Simulation summary

Task: estimate the PBEsol result for the Nd-Zn-Al compound NdZnAl (space group P-62m).
Answer: V/N 21 Å³/atom